Simulation summary

r2SCAN gives Bi3(Se2O5)(SeO3)3F [P2_1] an electron mass (along b) of 1.6 m_e, an electron mass (at 9° from a) of 2.0 m_e and an electron mass (at 9° from the normal to the ab plane) of 8.8 m_e.
r2SCAN+rVV10 predicts that AgPd2Te4 [P2/m] has a formation energy of -0.24 eV per atom.
r2SCAN gives Ba5I2O12 [Pnma] a formation energy of -2.07 eV per atom. In the lab, Ba5I2O12 (phase not stated) shows a formation enthalpy of -944.7 kcal/mol (298 K).
r2SCAN gives Fr3LiF4 [C2/m] an energy above hull of 15 meV/atom, a density of 6.54 g/cm³ and a formation energy with spin-orbit coupling of -2.853 eV/atom.